Simulation summary

Compound	Symmetry	Theory	Average distance from the Hf site to its 3 nearest neighbors [Å]
Hf4CO	P2/m	PBEsol	2.272